First-principles data

Zn6S5Se (space group C222), Ag substituting for Zn (next to 4 S), 1 in 12 by r2SCAN (remark: doubtful) -> net spin moment of the cell 0.400 μB, largest spin moment on one atom 0.077 μB
LuLaO2(11-20) slab (space group R-3m), 5.1-Å-thick slab by r2SCAN -> work function 2.92 eV
BaPtN (space group P4_2/mmc), Pb on the Pt site, site fraction 1/8 by HSEsol -> density of states within about 0.4 eV of the Fermi level 0.313 states/eV per atom
Ag2Zn2TeO6 (space group C2/m) by MACE-MPA-0 (machine-learned potential) -> bulk modulus 67 GPa
Ta2Si (ditantalum silicide) (space group I4/mcm), Ag on the Si site, site fraction 1/8 by HSE06 -> density of states within about 0.4 eV of the Fermi level 0.451 states/eV per atom
MnGa2S3Te (space group P1) by r2SCAN -> lattice constant a 5.555 Å, lattice constant b 5.758 Å, lattice constant c 6.504 Å
Si6CGe5 (space group C222), neutral Si vacancy defect (next to 4 Ge), 24-atom cell, chemical potentials of the pure elements by HSE06 (remark: doubtful: it includes the strain energy of another functional's geometry) -> defect formation energy 2.86 eV
IrCo5(010) slab (space group Cm), 7.6-Å-thick slab by vdW-DF-cx -> net moment 1.49 μB per atom